Computed values

amorphous InGaZnO₄ quenched at 3 K/ps, O atom (bonded to 1 Ga and 2 Zn; 2.99 Å from the defect) at an O vacancy (charge 0; the missing O was bonded to 1 Ga and 3 Zn; nearest metals Ga at 1.6 Å, Zn at 1.8 Å, Zn at 1.8 Å, Zn at 3.1 Å and Ga at 3.4 Å) by HSE06 on r2SCAN geometries (remark: such values missed their lab check; a learned potential made the glass) => C_Q (e²qQ/h) of ¹⁷O 5.45 MHz